Simulation summary

Calculations on Fm-3m MgO(100) on I4mm Pb2ZrTiO6(110) [perovskite (100)] with r²SCAN+rVV10 with HSE06 band edges yield a valence band offset (MgO relative to Pb$_2$ZrTiO$_6$) of -0.680 eV.
Experimentally, the interface of AlN with MgO has a valence band offset of 0.2 eV (AlN's edge is the higher, film, XPS) and a conduction band offset of 1.5 eV (MgO's edge is the higher, film, XPS). Calculations on the rock-salt MgO(100)/hexagonal AlN(10$\bar{1}$0) heterointerface with r²SCAN+rVV10 with HSE06 band edges yield a valence band offset (MgO relative to AlN) of -1.10 eV and a conduction band offset (MgO relative to AlN) of -0.0528 eV.
Calculations on the cubic NaBr(100)/orthorhombic In$_4$Se$_3$(010) heterointerface with r²SCAN+rVV10 with HSE06 band edges yield a valence band offset (NaBr relative to In$_4$Se$_3$) of -2.44 eV and a conduction band offset (NaBr relative to In$_4$Se$_3$) of 2.27 eV.
With r²SCAN+rVV10 with HSE06 band edges, we obtain for Fm-3m CaF2(111) on R-3m MgAl2Se4(0001) a valence band offset (CaF$_2$ relative to MgAl$_2$Se$_4$) of -3.94 eV and a conduction band offset (CaF$_2$ relative to MgAl$_2$Se$_4$) of 3.60 eV.
With r²SCAN+rVV10 with HSE06 band edges, we obtain for the cubic ZnS(110)/hexagonal CuScO$_2$(11$\bar{2}$0) heterointerface a valence band offset (ZnS relative to CuScO$_2$) of -0.314 eV and a conduction band offset (ZnS relative to CuScO$_2$) of -0.563 eV.
Calculations on Fm-3m LiCl(100) on I-42m Cu2ZnGeS4(110), fit 2 with r²SCAN+rVV10 with HSE06 band edges yield a valence band offset (LiCl relative to Cu$_2$ZnGeS$_4$) of -2.55 eV and a conduction band offset (LiCl relative to Cu$_2$ZnGeS$_4$) of 3.68 eV.
Calculations on the rhombohedral AlF$_3$(01$\bar{1}$2)/orthorhombic Ge$_2$ON$_2$(010) heterointerface with r²SCAN+rVV10 with HSE06 band edges yield a valence band offset (AlF$_3$ relative to Ge$_2$ON$_2$) of -3.47 eV and a conduction band offset (AlF$_3$ relative to Ge$_2$ON$_2$) of 2.82 eV.
Calculations on the cubic CuI(110)/hexagonal MoTe$_2$(0001) heterointerface with r²SCAN+rVV10 with HSE06 band edges yield a valence band offset (CuI relative to MoTe$_2$) of -0.469 eV and a conduction band offset (CuI relative to MoTe$_2$) of 0.878 eV.